| Compound | Case | Method | Remark | Result |
|---|---|---|---|---|
| amorphous HfO2 with 6.7 OH/nm² | reaction O-[C2H6ClSi]* + Hf(NMe2)4 → O-Hf(NMe2)3* + [C2H6ClSi]NMe2 (Hf(NMe2)4 = tetrakis(dimethylamido)hafnium) at a full inhibitor layer of dichlorodimethylsilane (bound by SiMe2Cl2 + H* → SiC2H6Cl* + HCl; 3.3 per nm²), in-plane cell area 1.19 nm² | optB88-vdW//r²SCAN+rVV10 | not checked against measurements; one patch of a glass that a learned potential made | reaction energy (from the separated reactants to the adsorbed products) 0.72 eV |
| amorphous SiO2 with 4.1 OH/nm² | reaction O-H* + RuO4 → O-RuO3(OH)* at a full inhibitor layer of (dimethylamino)dimethyl(octyl)silane (bound by SiMe2(nOct)(NMe2) + H* → SiC10H23* + C2H7N; 2.8 per nm²), less one molecule per cell,, in-plane cell area 1.45 nm² | optB88-vdW//r²SCAN+rVV10 | not checked against measurements; one patch of a glass that a learned potential made; the reference layer relaxed to a lower form; the slab has a lower form | reaction energy (from the separated reactants to the adsorbed products) 0.73 eV |
| bare W(110) | reaction [C3H5O]* + MoCl5 → Cl* + [C3H5O]MoCl4 at a full inhibitor layer of acetone (bound by acetone → C3H5O* + ½ H2; 4.7 per nm²), 1.48 nm² cell | r²SCAN+rVV10 | not checked against measurements | reaction energy (from the separated reactants to the adsorbed products) -2.02 eV; reaction energy (from the separated reactants to the separated products) -0.25 eV |
| amorphous Al2O3 with a surface F density of 7.2 nm⁻² | reaction F* + Hf(MeCp)2Me(OMe) → Me* + Hf(MeCp)2F(OMe) (Hf(MeCp)2Me(OMe) = methoxo(methyl)bis(methylcyclopentadienyl)hafnium), in-plane cell area 2.22 nm² | r²SCAN+rVV10 | not checked against measurements; one patch of a glass that a learned potential made; other bonds change too; the slab has a lower form | reaction energy (from the separated reactants to the separated products) -0.01 eV; desorption energy of the gaseous product 1.22 eV |
| bare (100) face of TiN | reaction MoO2Cl2 → MoO2Cl* + Cl* at a full inhibitor layer of 1-octanethiol (bound by OctSH → C8H17S* + ½ H2; 5.6 per nm²), in-plane cell area 1.78 nm² | rev-vdW-DF2//r²SCAN+rVV10 | not checked against measurements; other bonds change too | reaction energy (from the separated reactants to the adsorbed products) -0.49 eV |
| a-WO3 (4.1 OH nm⁻²), modelling the native oxide of tungsten, bearing the surface product of O-H* + MoOF4 → O-MoOF3* + HF | reaction MoOF3* + H2 → MoHF3(OH)*, in-plane cell area 1.46 nm² | rev-vdW-DF2//r²SCAN+rVV10 | not checked against measurements; one patch of a glass that a learned potential made; the precursor's own reaction is doubtful | reaction energy (from the separated reactants to the adsorbed products, with the surface annealed) 0.94 eV |
| bare Cu(111) | reaction Ru(EtCp)(dmpd) → C14H19Ru* + H* (by C-H scission; Ru(EtCp)(dmpd) = (2,4-dimethylpentadienyl)(ethylcyclopentadienyl)ruthenium) at a full inhibitor layer of acetylacetone (enol) (bound by Hacac → C5H7O2* + ½ H2; 2.7 per nm²), 1.48 nm² cell | optB88-vdW//r²SCAN+rVV10 | not checked against measurements; the inhibitors move aside, over an unknown barrier | reaction energy (from the separated reactants to the adsorbed products) 0.78 eV |
| Si(100)-(2×1) surface with one OH and one H per dimer and all OH groups aligned on one side of the row | reaction O-H* + RuCp2 → O-Ru(C5H5)* + CpH (RuCp2 = bis(cyclopentadienyl)ruthenium), in-plane cell area 1.18 nm² | r²SCAN+rVV10 | not checked against measurements | reaction energy (from the separated reactants to the adsorbed products) 0.45 eV; reaction energy (from the separated reactants to the separated products) 2.19 eV; reaction energy (from the separated reactants to the separated products, with the surface annealed) 1.71 eV; desorption energy of the gaseous product 1.75 eV |
| clean ruthenium (10-10) surface | reaction Hf(NMe2)4 → Hf(NMe2)3* + NMe2* (Hf(NMe2)4 = tetrakis(dimethylamido)hafnium), in-plane cell area 0.92 nm² | rev-vdW-DF2//r²SCAN+rVV10 | not checked against measurements; its electronic state is in doubt; r2SCAN+rVV10's magnetism here may be an artefact | reaction energy (from the separated reactants to the adsorbed products, with the surface annealed) -4.02 eV |
| amorphous MoO3 with 4.1 OH per nm² (a model of molybdenum's native oxide), carrying the product of O-H* + Ru(dmpd)2 → O-Ru(dmpd)* + Hdmpd | reaction Ru(dmpd)* + H2 → RuH* + Hdmpd, in-plane cell area 1.46 nm² | r²SCAN+rVV10 | not checked against measurements; its electronic state is in doubt; one patch of a glass that a learned potential made; the precursor's own reaction is doubtful | reaction energy (from the separated reactants to the separated products) 2.15 eV |
| clean molybdenum (110) surface | reaction C8H17S* → C8H17* + S* at a full inhibitor layer of 1-octanethiol (bound by OctSH → C8H17S* + ½ H2; 5.9 per nm²), in-plane cell area 1.54 nm² | optB88-vdW//r²SCAN+rVV10 | r2SCAN+rVV10 missed its lab check on layers' densities and losses; the products may lie far above their lowest places | reaction energy (to the adsorbed products) 0.21 eV |
| amorphous-like RuO2 layer on Ru(0001) with 3.8 surface OH per nm² (modelling Ru's native oxide) | reaction hexyne → C6H10* (in which its C bonds to the surface's O; hexyne = 3-hexyne), in-plane cell area 1.57 nm² | rev-vdW-DF2//r²SCAN+rVV10 | not checked against measurements; its electronic state is in doubt; one patch of a glass that a learned potential made | reaction energy (from the separated reactants to the adsorbed products, with the surface annealed) -3.10 eV |